According to HSE06 + Boltzmann transport with a constant mean free path, CsTe<sub>2</sub>O<sub>6</sub> (No. 227) (relaxed using the r2SCAN functional) (remark: not checked against measurements; its Fermi surface is small, so slight doping could change this greatly) has a transverse orbital magnetoresistance Δρ/ρ (averaged over three axes, with field times mean free path at 100 T nm) of 9.7 %, a transverse orbital magnetoresistance Δρ/ρ (averaged over three axes, with field times mean free path at 1000 T nm) of 320 %, a longitudinal orbital magnetoresistance Δρ/ρ (averaged over three axes, with field times mean free path at 100 T nm) of 1.1 % and a longitudinal orbital magnetoresistance Δρ/ρ (averaged over three axes, with field times mean free path at 1000 T nm) of 9.9 %.
At the HSE06 level, the Cl_O defect in a-In-Ga-Zn-O with a cation ratio of In:Ga:Zn = 1:3:2 (on a threefold O site with Ga (1.84, 1.85 Å) and Zn (1.99 Å) neighbors in the defect-free host, Fermi energy at the conduction band edge, with respect to ½Cl<sub>2</sub> and ½O<sub>2</sub>) (remark: a learned potential made the glass; not checked against measurements; one site in one model) shows a formation energy (charge +1) of 2.48 eV.
According to optB88-vdW//rev-vdW-DF2, Co(CO)<sub>3</sub>(NO)* → Co(CO)<sub>3</sub>* + NO* on O-precovered, Si-terminated CoSi<sub>2</sub>(111) (2.7 O/nm²) (in-plane cell area 1.12 nm²) (remark: the same calculation in rev-vdW-DF2 missed its lab check on clean surfaces' barriers; the surface itself rearranges; the clean surface's value is doubtful; DFT didn't follow the whole path) has an energy of the transition state less that on the clean surface, both relative to the gas of 0.10 eV.
At the r2SCAN level, ZrO<sub>2</sub> + 6.25 at.% Sc (cation basis), orthorhombic Pbca, antipolar, with 1.56% of O sites empty to balance the dopant charge (film constrained in plane to the (001) net of the polar phase, biaxially strained by -3%, own lowest-energy orientation, alloy modeled by one Zr<sub>30</sub>Sc<sub>2</sub>O<sub>63</sub> SQS) (remark: not checked against measurements) shows a shortest edge of the pseudocubic cell of 4.919 Å, a middle edge of the pseudocubic cell of 5.118 Å and a longest edge of the pseudocubic cell of 5.311 Å.